Computed values

Al(CH3)3 adsorbed on Al/Rh-terminated RhAl(110) precovered with 15.8 Al per nm², 1.01 nm² cell
functional: rev-vdW-DF2
d_min(Al_ads-Al_surf): 2.75 Å
nearest surface Al distance from adsorbate C: 2.10 Å
maximum Al–C bond distance in the adsorbate: 2.31 Å

AlH(CH3)2 adsorbed on Al-terminated θ-CuAl2(001) precovered with 1.1 iPr-amd per nm², 1.83 nm² cell, iPr-amd: N,N'-diisopropylacetamidinate
functional: rev-vdW-DF2
d_min(Al_ads-Al_surf): 2.77 Å
nearest surface Al distance from adsorbate H: 1.74 Å
maximum Al–C bond distance in the adsorbate: 1.99 Å
intra-adsorbate Al–H bond length: 1.73 Å

Al(N(CH3)2)2(CH3) adsorbed on Al-terminated D023-ZrAl3(110)
functional: rev-vdW-DF2
d_min(Al_ads-Al_surf): 2.86 Å
nearest surface Zr distance from adsorbate Al: 3.05 Å
nearest surface Al distance from adsorbate N: 2.01 Å
intra-adsorbate Al–C bond length: 1.99 Å
maximum Al–N bond distance in the adsorbate: 2.04 Å
intra-adsorbate C–N bond length: 1.48 Å

Al(N(CH3)2)2(CH3) adsorbed on Al-terminated Al3Ti(110) precovered with 8.6 C per nm², 1.4 nm² cell
functional: rev-vdW-DF2
remark: the surface itself rearranges; the layer rearranges into a lower form than its reference; the layer has a lower arrangement that the search missed; may include a further rebuilding of the surface
d_min(Al_ads-Al_surf): 2.80 Å
nearest surface Al distance from adsorbate N: 1.96 Å
intra-adsorbate Al–C bond length: 1.97 Å
maximum Al–N bond distance in the adsorbate: 2.05 Å
maximum C–N bond distance in the adsorbate: 1.49 Å